Simulation summary

formula, system, theory, remark, Zr 3d5/2 XPS binding energy referred to the vacuum level of the surface before adsorption and calibrated to a single measured peak [eV]
"ZrO2(-111) (monoclinic, clean surface)", "surface Zr atom (bonded to 6 O, and to N of the adsorbate; 0.9 Å below the adsorbate-free surface's top heavy atom; one of 3 alike) beside the adsorbed product of the step Hf(NMe2)4 → Hf(NMe2)3* + NMe2*, at a coverage of 0.75/nm²", HSE06 ΔSCF on r²SCAN+rVV10 geometries, "its lab check passed, but had no case like this; its calibration, in a metal, may not carry over; the product may have lower forms; less sure for a transition metal in a compound", 186.64